Calculated properties

monoclinic In$_3$Ga$_2$Al$_3$As$_8$ (Cm, monoclinic), sulfur incorporated on the arsenic sublattice (site 4 of 8), 1 in every 24 substituted
functional: PBEsol
remark: doubtful
substitution energy: 0.04 eV

orthorhombic Ca$_2$ScO$_3$(001) (Immm, orthorhombic), 19.7 Å slab
functional: r2SCAN
mean nearest-neighbour distance: 2.259 angstrom
z$_{max}$ − z$_{min}$ of the slab's atomic positions: 18.59 angstrom
minimum interatomic distance: 2.028 angstrom

HgGeSb2 (I-42d), (110) surface, 6.7 Å film
functional: PBEsol
density of states within about 0.2 eV of the Fermi energy: 0.226 states/eV per atom

monoclinic Ba$_3$NiRu$_2$Ir$_3$Sb$_4$As$_2$ (C2, monoclinic)
functional: PBEsol
volume per atom: 22.8 A^3/atom